gaseous Ni(OH)(iPr-amd)⁺, quartet, cation of: (N,N'-diisopropylacetamidinato)(hydroxo)nickel; ωB97M-V//ωB97X-D3(BJ) (remark: the doublet is spin-contaminated, so the true gap may differ much; a ground state's spin is unsure); Eel(doublet) − Eel(quartet) 0.07 eV
Ge(100)-2×1 with the dangling bond of every dimer atom saturated by one F, etch step (*Ge)2(*GeF)GeF + HF(g) → (*Ge)2GeF2 + *GeHF (HF breaking the Ge-Ge dimer bond), 1.28 nm² surface cell; rev-vdW-DF2//r2SCAN+rVV10 (remark: r2SCAN+rVV10 missed its lab check on barriers); barrier height ΔE‡ above the adsorbed pre-reaction complex 1.17 eV